First-principles data

| crystal | system | method | remark | thermodynamically stable charge state for all Fermi levels in the GaN gap [e] |
|---|---|---|---|---|
| N dangling bond + H, backed by two Si, near the interface of Si₃N₄ on polar GaN faces | a-Si₃N₄/GaN(0001) Ga-face, interface 1, 5.3 Å into the a-Si₃N₄ | DFT-r2SCAN | one site in one model; shallow levels aren't counted; a lower structure may be missing; a form with H as a separate proton is probably lower | 0.00 |
| an O vacancy with added NH near the interface of SiO2 on the polar faces of GaN | 0.7 Å into the amorphous SiO2 from interface 1, the Ga face, (0001), of GaN against SiO2 | TASK | one site in one model; shallow levels aren't counted | 0.00 |